Compound & Space group & Theory & Result & experiment \\
\hline
MgHg$_{5}$S$_{6}$ & #156 & GGA-PBEsol & ρ 6.756 g/cc; mean distance to the closest neighbouring atom 2.523 angstrom; lattice constant a 4.143 angstrom; length of lattice vector c 20.17 angstrom; average distance from the Hg site to its 4 nearest neighbors 2.544 angstrom & - \\
InAl$_{2}$As$_{3}$ & #156 & GGA-PBEsol & ρ 4.434 g/cc; mean distance to the closest neighbouring atom 2.487 angstrom; lattice constant a 4.099 angstrom; length of lattice vector c 20.25 angstrom; average distance from the As site to its 4 nearest neighbors 2.519 angstrom & - \\
Sr2CdWO6 & Imm2 & r²SCAN & ρ 6.755 g/cc; mean distance to the closest neighbouring atom 2.101 angstrom; lattice constant a 5.812 angstrom; unit-cell edge length b 8.223 angstrom; length of lattice vector c 5.837 angstrom; min. NN distance for W 1.897 angstrom & - \\
vacancy-ordered double perovskite cesium hexaiodozirconate & - & GGA-PBEsol & ρ 4.835 g/cc; mean distance to the closest neighbouring atom 3.121 angstrom; lattice constant a 11.54 angstrom; average distance from the Zr site to its 6 nearest neighbors 2.847 angstrom & a = 11.613 Å (K2PtCl6 type) \\